DFT results

At the HSE06 level, Cl-decorated O vacancy near the interface of amorphous HfO2 on amorphous SiO2 (distance from interface 1 into the amorphous HfO2: 1.2 Å) (remark: one site in one model; not checked against measurements) shows a binding energy of Cl relative to a free Cl atom (positive if bound), charge state 0 before and after binding of 3.63 eV and a binding energy of Cl relative to a free Cl atom (positive if bound), Fermi level at the CBM of amorphous HfO2 of 4.48 eV.